Ba2PtO4 [Cmmm] by SG4 => V/N 19.1 Å^3/atom
Sc₂HfNbGe₂ [No. 115], lattice fixed to that of Sc₂TiNbGe₂ by LDA+SOC => theoretical band-gap energy 0.00 eV
PdAuIn₂ [No. 164], biaxially strained by -3% in the (0001) plane by LDA+SOC => average DOS within approximately ±0.2 eV of the Fermi level 0.495 states/eV per atom, average Fermi velocity 7.867 10⁵ m/s
GaAl3N4 [P-43m], +0.75% biaxial strain in the (001) plane by PET-MAD-S 1.6 (machine-learned potential) => energy relative to the unstrained structure 1.161 meV atom⁻¹, mean in-plane normal stress in the tension-positive convention 2.217 GPa